With r²SCAN, we obtain for Ga2PtSnSr (#107) (at 10 GPa) an electronic density of states near the Fermi level (within about 0.2 eV) of 0.342 states/eV per atom. Calculations on Ge2Pt2U (#129) with LDA+SOC yield an electronic density of states near the Fermi level (within about 0.2 eV) of 1.599 states/eV per atom, a maximum local spin moment of 1.447 μB and a maximum absolute site-resolved orbital moment m_orb of 2.810 μB. Calculations on B2 AlIr (#221) (+0.75% uniaxial strain along [001]) with GGA-PBEsol (remark: doubtful: the average over energy may be far from the value at the Fermi level itself, and can even change the other way) yield an electronic density of states near the Fermi level (within about 0.2 eV) of 0.332 states/eV per atom. Calculations on Sr2ZrTaO6 (Fm-3m) with LDA yield an electronic density of states near the Fermi level (within about 0.2 eV) of 0.190 states/eV per atom.